We ran HSE06 hybrid DFT on Bi on S's site in zinc-blende CdS (F-43m) (remark: a further charge may be stable; a charge may not be stable; not checked against measurements) and found that its maximum stable charge state is 5 e.
We ran HSE06 hybrid DFT on Pd_i in gamma-InSe (remark: a lower state may be missing; this method missed its lab check) and found that its maximum stable charge state is 1 e and its lowest thermodynamically stable charge state is 0.00 e.
We ran HSE06 hybrid DFT on Re_Hf in 1T-HfS2 and found that its maximum stable charge state is 0.00 e and its lowest thermodynamically stable charge state is -1 e.
We ran HSE06 hybrid DFT on Nb on Pb's site in PbZrO3 (Pbam) (on the 4h site with 8 O neighbours at a mean 2.73 Å) (remark: a further charge may be stable) and found that its maximum stable charge state is 3 e and its lowest thermodynamically stable charge state is -5 e.
We ran HSE06 hybrid DFT on Au on Mg's site in rutile MgF2 (P42/mnm) (remark: a further charge may be stable; the carriers may be the host's own; a charge may not be stable) and found that its maximum stable charge state is 2 e.
We ran HSE06 hybrid DFT on Rh on Dy's site in Dy2O3 (Ia-3) (on the 8a site with 6 O neighbours at a mean 2.28 Å) and found that its maximum stable charge state is 2 e.
We ran HSE06 hybrid DFT on Mo_Ge in Ge4Se3S (#2) (ordered alloy, 2i site coordinated by 1 S and 2 Se, mean distance 2.53 Å) and found that its maximum stable charge state is 1 e.
We ran DD-RSH-CAM on Ti_Bi in BiSbTe3 (#10) (ordered alloy) (remark: a charge may not be stable; this method missed its lab check) and found that its maximum stable charge state is 0.00 e and its lowest thermodynamically stable charge state is -1 e.
We ran HSE06 hybrid DFT on Si_Al in InAl3As4 (#215) (ordered alloy) (remark: a further charge may be stable; this method missed its lab check) and found that its maximum stable charge state is 1 e and its lowest thermodynamically stable charge state is -1 e.
When C_S in Zn4SeS3 (#215) (ordered alloy) is calculated with DD-RSH-CAM (remark: a charge may not be stable; a further charge may be stable), the maximum stable charge state is 4 e.
When P_O in YAG (Y3Al5O12) (#230) is calculated with DD-RSH-CAM (remark: a further charge may be stable; this method missed its lab check), the maximum stable charge state is 7 e.
When Nb_Ge in Ge4SeS3 (#2) (ordered compound, not a random alloy, Wyckoff site 2i, 3 × S at d_avg = 2.44 Å) is calculated with DD-RSH-CAM (remark: a charge may not be stable), the maximum stable charge state is 2 e.